Computed values

Crystal & Space group & Case & Functional & Remark & Result \\
\hline
Al2Te5 & C2/m & holes & r2SCAN+SOC & The undoped crystal's own electrons and holes change the coefficient by 10 μV/K or more up to 10¹⁸ per cm³ at 900 K, and the second set's often at heavier doping and lower temperature too. Those values hang on the gap, and on giving electrons and holes the same relaxation time. r2SCAN usually makes a gap too narrow. HSE06 gives these bands a gap of 1.38 eV & highest power factor over relaxation time (300 K) 14 ×10¹⁰ W/(m K² s); highest power factor over relaxation time (600 K) 29 ×10¹⁰ W/(m K² s); highest power factor over relaxation time (900 K) 38 ×10¹⁰ W/(m K² s) \\
ordered Cd$_{0.75}$Zn$_{0.25}$Te & P-43m & p-type conduction & r2SCAN+SOC & - & highest power factor over relaxation time (300 K) 5.9 ×10¹⁰ W/(m K² s); highest power factor over relaxation time (600 K) 17 ×10¹⁰ W/(m K² s); highest power factor over relaxation time (900 K) 33 ×10¹⁰ W/(m K² s) \\
MgBa$_2$AsP & Cmc2$_1$ & electron transport & HSE06+SOC & - & highest power factor over relaxation time (with a coefficient of at least 100 microvolt per K, 300 K) 3.5 ×10¹⁰ W/(m K² s); highest power factor over relaxation time (with a coefficient of at least 100 microvolt per K, 600 K) 12 ×10¹⁰ W/(m K² s); highest power factor over relaxation time (with a coefficient of at least 100 microvolt per K, 900 K) 31 ×10¹⁰ W/(m K² s) \\
PtSe$_2$ & R-3m & p-type conduction & HSE06+SOC & - & highest power factor over relaxation time (300 K) 5.9 ×10¹⁰ W/(m K² s); highest power factor over relaxation time (600 K) 17 ×10¹⁰ W/(m K² s); highest power factor over relaxation time (900 K) 28 ×10¹⁰ W/(m K² s) \\
Na$_2$CO$_3$ & C2/m & p-type conduction & HSE06+SOC & - & highest power factor over relaxation time (300 K) 11 ×10¹⁰ W/(m K² s); highest power factor over relaxation time (600 K) 23 ×10¹⁰ W/(m K² s); highest power factor over relaxation time (900 K) 28 ×10¹⁰ W/(m K² s) \\
Sr$_4$Ba$_3$O$_7$ & Immm & electron transport & r2SCAN+SOC & - & highest power factor over relaxation time (300 K) 8.3 ×10¹⁰ W/(m K² s); highest power factor over relaxation time (600 K) 23 ×10¹⁰ W/(m K² s); highest power factor over relaxation time (900 K) 44 ×10¹⁰ W/(m K² s) \\
BiLiO$_2$ & Ibam & electron transport & HSE06+SOC & - & highest power factor over relaxation time (300 K) 15 ×10¹⁰ W/(m K² s); highest power factor over relaxation time (600 K) 42 ×10¹⁰ W/(m K² s); highest power factor over relaxation time (900 K) 68 ×10¹⁰ W/(m K² s) \\
Ca2Ta2O7 & Cmc21 & holes & HSE06+SOC & - & highest power factor over relaxation time (300 K) 13 ×10¹⁰ W/(m K² s); highest power factor over relaxation time (600 K) 21 ×10¹⁰ W/(m K² s); highest power factor over relaxation time (900 K) 26 ×10¹⁰ W/(m K² s) \\
NdOBr & P4/nmm & p-type conduction & r2SCAN+SOC & - & highest power factor over relaxation time (300 K) 10 ×10¹⁰ W/(m K² s); highest power factor over relaxation time (600 K) 23 ×10¹⁰ W/(m K² s); highest power factor over relaxation time (900 K) 34 ×10¹⁰ W/(m K² s) \\
CuLuO$_2$ & P6$_3$/mmc & p-type conduction & HSE06+SOC & - & highest power factor over relaxation time (300 K) 34 ×10¹⁰ W/(m K² s); highest power factor over relaxation time (600 K) 61 ×10¹⁰ W/(m K² s); highest power factor over relaxation time (900 K) 79 ×10¹⁰ W/(m K² s) \\
Ga$_3$AgAs$_2$Se$_2$ & P-4m2 & p-type conduction & r2SCAN+SOC & The undoped crystal's own electrons and holes change the coefficient by 10 μV/K or more up to 10¹⁸ per cm³ at 600 K and up to 10¹⁹ at 900 K, and the second set's often at heavier doping and lower temperature too. Those values, of which some even have their sign reversed, hang on the gap, and on giving electrons and holes the same relaxation time. r2SCAN usually makes a gap too narrow. HSE06 gives these bands a gap of 0.87 eV & highest power factor over relaxation time (300 K) 9.6 ×10¹⁰ W/(m K² s); highest power factor over relaxation time (600 K) 28 ×10¹⁰ W/(m K² s); highest power factor over relaxation time (900 K) 44 ×10¹⁰ W/(m K² s) \\
B20 RhSi & P213 & electrons & HSE06+SOC & - & highest power factor over relaxation time (300 K) 2.3 ×10¹⁰ W/(m K² s); highest power factor over relaxation time (600 K) 7.8 ×10¹⁰ W/(m K² s); highest power factor over relaxation time (900 K) 13 ×10¹⁰ W/(m K² s) \\
Zr$_2$La$_2$O$_7$ & Cmc2$_1$ & electron transport & r2SCAN+SOC & - & highest power factor over relaxation time (300 K) 6.8 ×10¹⁰ W/(m K² s); highest power factor over relaxation time (600 K) 12 ×10¹⁰ W/(m K² s); highest power factor over relaxation time (900 K) 15 ×10¹⁰ W/(m K² s) \\
TlKCl$_4$ & I4$_1$/a & electron transport & r2SCAN+SOC & - & highest power factor over relaxation time (with a coefficient of at least 100 microvolt per K, 300 K) 3.2 ×10¹⁰ W/(m K² s) \\
ordered Ba$_{1.5}$Sr$_{0.5}$SnO$_3$ & P-3m1 & p-type conduction & r2SCAN+SOC & - & highest power factor over relaxation time (300 K) 4.1 ×10¹⁰ W/(m K² s); highest power factor over relaxation time (600 K) 11 ×10¹⁰ W/(m K² s); highest power factor over relaxation time (900 K) 17 ×10¹⁰ W/(m K² s) \\
AgYCaSe$_3$ & P2$_1$/m & electron transport & HSE06+SOC & - & highest power factor over relaxation time (300 K) 3.9 ×10¹⁰ W/(m K² s); highest power factor over relaxation time (600 K) 11 ×10¹⁰ W/(m K² s); highest power factor over relaxation time (900 K) 17 ×10¹⁰ W/(m K² s) \\
BiAg$_3$S$_3$ & R3c & electron transport & HSE06+SOC & - & highest power factor over relaxation time (300 K) 8.6 ×10¹⁰ W/(m K² s); highest power factor over relaxation time (600 K) 18 ×10¹⁰ W/(m K² s); highest power factor over relaxation time (900 K) 25 ×10¹⁰ W/(m K² s) \\
2H beta-GaSe & - & p-type conduction & HSE06+SOC & - & highest power factor over relaxation time (300 K) 5.1 ×10¹⁰ W/(m K² s); highest power factor over relaxation time (600 K) 13 ×10¹⁰ W/(m K² s); highest power factor over relaxation time (900 K) 21 ×10¹⁰ W/(m K² s) \\
InZn$_2$AgS$_4$ & I-42m & p-type conduction & HSE06+SOC & - & highest power factor over relaxation time (300 K) 16 ×10¹⁰ W/(m K² s); highest power factor over relaxation time (600 K) 49 ×10¹⁰ W/(m K² s); highest power factor over relaxation time (900 K) 76 ×10¹⁰ W/(m K² s) \\
La$_2$Si$_2$O$_7$ & P2$_1$/c & electron transport & HSE06+SOC & - & highest power factor over relaxation time (300 K) 3.7 ×10¹⁰ W/(m K² s); highest power factor over relaxation time (600 K) 9.2 ×10¹⁰ W/(m K² s); highest power factor over relaxation time (900 K) 15 ×10¹⁰ W/(m K² s) \\
AgLaBaS$_3$ & Cmcm & electron transport & r2SCAN+SOC & - & highest power factor over relaxation time (300 K) 4.2 ×10¹⁰ W/(m K² s); highest power factor over relaxation time (600 K) 12 ×10¹⁰ W/(m K² s); highest power factor over relaxation time (900 K) 20 ×10¹⁰ W/(m K² s) \\
ZnMg$_2$Te$_3$ & Cc & electron transport & HSE06+SOC & - & highest power factor over relaxation time (300 K) 7.9 ×10¹⁰ W/(m K² s); highest power factor over relaxation time (600 K) 30 ×10¹⁰ W/(m K² s); highest power factor over relaxation time (900 K) 55 ×10¹⁰ W/(m K² s) \\
Al$_2$Sr$_3$Ge$_4$ & C2/m & p-type conduction & r2SCAN+SOC & The undoped crystal's own electrons and holes change the coefficient by 10 μV/K or more up to 10¹⁹ per cm³ at 300 K, up to 10²⁰ at 600 K and up to 10²⁰ at 900 K, and the second set's often at heavier doping and lower temperature too. Those values, of which some even have their sign reversed, hang on the overlap, and on giving electrons and holes the same relaxation time. r2SCAN can close a real gap. HSE06 gives these bands no gap & highest power factor over relaxation time (300 K) 6.0 ×10¹⁰ W/(m K² s); highest power factor over relaxation time (600 K) 17 ×10¹⁰ W/(m K² s); highest power factor over relaxation time (900 K) 29 ×10¹⁰ W/(m K² s) \\
Mg2CdZn2Te5 & I-4m2 & electrons & r2SCAN+SOC & - & highest power factor over relaxation time (300 K) 2.4 ×10¹⁰ W/(m K² s); highest power factor over relaxation time (600 K) 10 ×10¹⁰ W/(m K² s); highest power factor over relaxation time (900 K) 23 ×10¹⁰ W/(m K² s) \\